We ran PBEsol (partly with r2SCAN force constants) + T-matrix and Boltzmann transport on Al-site As (As_Al) in wurtzite aluminum nitride [P6_3mc, #186] (charge -2, As relaxed off the site, no free-carrier scattering, averaged over directions) (remark: the same calculation in r2SCAN missed its lab check on dopants that give free carriers; the defect's scattering is probably a little low; from a small supercell, whose images affect the defect strongly) and found that its defect concentration for a 10% reduction in lattice thermal conductivity at room temperature is 1.8e+18 cm⁻³ and its defect concentration for a 50% reduction in lattice thermal conductivity at room temperature is 2.5e+19 cm⁻³.